{"compound": "gas-phase reaction BCl2(NHEt) → BHCl2 + HN=CHMe", "method": "transition-state theory on CCSD(T)//PBE0-D3(BJ)", "remark": "not checked against measurements", "log10 of the high-pressure rate constant in s⁻¹ (200 °C)": -14.6, "log10 of the high-pressure rate constant in s⁻¹ (300 °C)": -9.8, "log10 of the high-pressure rate constant in s⁻¹ (400 °C)": -6.4}
{"compound": "gas-phase reaction ZrCl3(OEt) → ZrCl3(OH) + C2H4", "method": "transition-state theory on PBE0-D3(BJ)", "remark": "not checked against measurements", "log10 of the high-pressure rate constant in s⁻¹ (200 °C)": -14.6, "log10 of the high-pressure rate constant in s⁻¹ (300 °C)": -9.6, "log10 of the high-pressure rate constant in s⁻¹ (400 °C)": -6.1}